Calculated properties

| formula | symmetry | system | theory | result | experiment |
|---|---|---|---|---|---|
| N1 Zr1 | F-43m | - | GGA-PBEsol | density 5.845 g/cm³; mean distance to the nearest neighbour 2.133 Å; lattice constant a 4.927 Å; mean distance from the Zr site to its 4 nearest neighbours 2.133 Å | N1 Zr1 (phase not stated): density 7.09 g/cm³ (cubic) |
| Hf1 Nb2 Si6 | C222 | - | GGA-PBEsol | density 6.637 g/cm³; mean distance to the nearest neighbour 2.589 Å; lattice constant a 4.830 Å; lattice constant b 8.314 Å; lattice constant c 6.640 Å; mean distance from the Hf site to its 10 nearest neighbours 2.730 Å | - |
| Hf1 O6 Sr2 Zr1 | P4/mmm | - | GGA-PBEsol | density 6.447 g/cm³; mean distance to the nearest neighbour 2.222 Å; lattice constant a 4.114 Å; lattice constant c 8.231 Å; mean distance from the Sr site to its 12 nearest neighbours 2.910 Å | - |
| O6 Sn2 Ti1 Zr1 | P4/mmm | - | r²SCAN | density 5.967 g/cm³; mean distance to the nearest neighbour 2.150 Å; lattice constant a 5.688 Å; lattice constant c 4.064 Å; mean distance from the Sn site to its 12 nearest neighbours 2.854 Å | - |
| Pt1 Se2 Te2 V1 | P3m1 | - | rev-vdW-DF2 | density 7.820 g/cm³; mean distance to the nearest neighbour 2.601 Å; lattice constant a 3.805 Å; lattice constant c 11.16 Å; mean distance from the V site to its 6 nearest neighbours 2.648 Å | - |
| Cu4 P10 Sn1 | R3m | - | GGA-PBE | density 4.050 g/cm³; mean distance to the nearest neighbour 2.257 Å; lattice constant a 7.347 Å; lattice constant c 17.96 Å; mean distance from the P site to its first shell of neighbours 2.218 Å | - |
| Al1 N2 Ru1 | R-3m | - | GGA-PBEsol | density 7.263 g/cm³; mean distance to the nearest neighbour 2.043 Å; lattice constant a 2.868 Å; lattice constant c 15.02 Å; mean distance from the Ru site to its 6 nearest neighbours 2.148 Å | - |
| CsCl-type LiCl | - | - | r²SCAN | density 2.042 g/cm³; mean distance to the nearest neighbour 2.819 Å; lattice constant a 3.255 Å; shortest distance from Li to another atom 2.819 Å | LiCl (Fm-3m): density 2.068 g/cm³ (single crystal, 295 K) |
| cubic perovskite CaMoO3 | Pm-3m | - | GGA-PBE | density 4.954 g/cm³; mean distance to the nearest neighbour 2.139 Å; lattice constant a 3.951 Å; mean distance from the Ca site to its 12 nearest neighbours 2.794 Å | CaMoO3 (perovskite type, Pnma): density 5.171 g/cm³ (X-ray cell volume) |
| O4 V1 W1 | Cmmm | - | GGA-PBE | density 7.598 g/cm³; mean distance to the nearest neighbour 1.968 Å; lattice constant a 6.646 Å; lattice constant b 6.855 Å; lattice constant c 2.867 Å; mean distance from the V site to its 6 nearest neighbours 1.998 Å | - |
| Ga1 P1 | P-6m2 | at 1.5 GPa | r2SCAN+rVV10 | density 3.849 g/cm³; mean distance to the nearest neighbour 2.239 Å; shortest distance from Ga to another atom 2.239 Å | Ga1 P1 (zinc blende, F-43m) at ambient pressure: density 4.138 g/cm³ |
| CuIn3 | P4/mmm | - | GGA-PBE | density 7.525 g/cm³; mean distance to the nearest neighbour 2.958 Å; lattice constant a 3.246 Å; lattice constant c 8.546 Å; mean distance from the Cu site to its 12 nearest neighbours 2.990 Å | - |